Simulation summary

At the r2SCAN meta-GGA level, a (11$\bar{2}$0)-oriented hexagonal LaHfGe$_3$ surface [P6$_3$/mmc] (6.4 Å film) shows a surface energy of 1.35 J/m2.
According to rMS-RPBEl, a thin film exposing the (10$\bar{1}$0) face of Ca$_2$Au$_6$Sb (about 11 Å thick (on the ordered crystal's own axes)) has a density of states within about 0.2 eV of the Fermi level of 0.329 states/eV per atom.
According to DFT (PBEsol), a (010)-oriented double perovskite lanthanum zinc titanate surface (5.6 Å film) has an ionization potential of 5.30 eV.
At the DFT (PBEsol) level, a Cd atom occupying a Ga lattice site ($\mathrm{Cd_{Ga}}$) (8-fold site) in orthorhombic Y$_2$Pt$_4$NiGa$_3$ [C222] (1 in 9) shows a density of states within about 0.4 eV of the Fermi level of 0.527 states/eV per atom.
According to r2SCAN meta-GGA, a (110)-oriented tetragonal Cs$_5$AgBr$_4$ surface [I4/mmm] (10.8 Å film) has a computed band gap of 2.16 eV.
At the HSE06 hybrid DFT level, a (001)-oriented triclinic SrCuO$_4$ surface [P$\bar{1}$] (6.1 Å film) shows an ionization potential of 5.21 eV.
According to HSE06 hybrid DFT, Ge substituting for Bi in Bi6O8S [R-3] (16.7% Ge) has a computed widest gap near the Fermi level of 2.668 eV and a computed gap between filled and empty levels of 0.000 eV.
At the r2SCAN+SOC level, a (101)-oriented tetragonal YRuSb$_2$ surface [P4/nmm] (11.8 Å film) shows a density of states within about 0.2 eV of the Fermi level of 0.379 states/eV per atom.
According to DFT-LDA, orthorhombic ordered NiGe$_{0.25}$Si$_{0.75}$ [Cmc2$_1$] (remark: doubtful: it includes the strain energy of another functional's geometry) has a formation energy of -0.53 eV/atom.
According to r2SCAN meta-GGA, the (100) surface of Na2CrO4 [I-42m] (11.0 Å film) has an ionization potential of 6.82 eV.
At the HISS level, SrSi2-type barium disilicide shows a computed widest gap near the Fermi level of 0.497 eV and a computed gap between filled and empty levels of 0.497 eV. In the lab, BaSi2 (orthorhombic BaSi2 type, Pnma) shows a band gap of 1.3 eV (300 K, indirect).
According to HISS, a (11$\bar{2}$0)-oriented trigonal lithium hexafluoroplumbate surface [P$\bar{3}$1m] (7.6 Å film) has an electron affinity of 7.05 eV.
At the HSE06 hybrid DFT level, the (110) surface of Ti2MoAu [P4/mmm] (9.1 Å film) shows a work function of 4.31 eV.
According to r2SCAN+SOC, Bi substituting for Si in SiGe [Pmmn] (1 in 16) (remark: doubtful: it includes the strain energy of another functional's geometry) has a substitution energy of 1.69 eV.
According to DFT (PBEsol), a (110)-oriented orthorhombic CaBiO$_2$I surface [Cmcm] (15.7 Å film) has a surface energy of 0.66 J/m2.
According to DFT-LDA, a (100)-oriented orthorhombic MgIrP surface [Pnma] (6.4 Å film) has a density of states within about 0.2 eV of the Fermi level of 0.494 states/eV per atom.